Calculated properties

formula & case & functional & remark & log10(reaction probability per collision from the gas) at 300 °C, site blocking by the layer ignored \\
\hline
CH$_{3}$CH(CH$_{3}$)OH* → CH$_{3}$CH(CH$_{3}$)O* + H* on Ru(0001) at a MeCp precoverage of 1.9 nm⁻² & surface cell area 1.59 nm² & harmonic transition-state theory on RPBE//rev-vdW-DF2 & any barrier to entering the layer is left out; may be too fast, as any rise to the separated fragments isn't counted & -10.8 \\